First-principles data

Compound & System & Functional & Wiberg bond order between the central Cd and the leaving S & IAO-derived charge of the cadmium center [e] & net atomic charge of the leaving S from IAO population analysis [e] \\
\hline
acid-hydrolysis transition state for the Cd-S bond of Cd(OH)(H$_{2}$O)$_{2}$-SH (CdS cluster) with H$_{3}$O⁺ in water & 3 further explicit waters, etchant at 1 mol/L, hydrolysis; at this point: 2 Cd-O bonds form and Cd-S breaks & ωB97M-V/SMD//B3LYP-D4 & 0.07 & 1.57 & -0.81 \\